Ga₂AlAs₃ (P3m1); GGA-PBE; mean electron mass 0.05 electron masses